Calculated properties

We ran r2SCAN on a Ga atom (bonded to 4 O; 3.31 Å from the defect) at an O vacancy holding two H (charge +2; as one H on metal and a hydroxyl; the missing O was bonded to 3 Ga; nearest metals Ga at 1.9 Å, Ga at 2.3 Å, Ga at 2.5 Å, Ga at 2.7 Å and Ga at 2.9 Å) in amorphous Ga2O3 (remark: not checked against measurements; a learned potential made the glass; without the cell's charged background, about 0.2 eV higher per unit of positive charge; with the core hole its sign may differ) and found that its Ga 1s binding energy shift in the initial-state approximation, relative to the Ga mean in the pristine film is 0.18 eV and its initial-state Ga 1s core-level binding energy shift relative to the same atom in the defect-free structure is 0.07 eV.